Simulation summary

crystal; system; method; remark; result
intermediate of the gas-phase reaction Mo(N(CH3)2)4 + cyclo[NHSiH2NHSiH2] → Mo(NHSiH2NHSiH2N(CH3)2)(N(CH3)2)3; "singlet, with both the old and the new bonds; second reactant: a molecular model of a silazane ring of two Si; surface modeled: silicon nitride"; ωB97X-D3(BJ); a structure keeps a stray imaginary mode; ΔS with respect to the free reactants at 298 K and 1 bar -212.0 J/(mol K)
reactant complex (RC) of the protolysis RuO(NH2)2F2(g) + NH3(g) → RuO(NH2)3F(g) + HF(g); spin-zero state; ωB97X-D3(BJ); -; "ΔS with respect to the free reactants at 298 K and 1 bar -109.5 J/(mol K); total Hirshfeld charge of the reactant 1 fragment -0.07 e"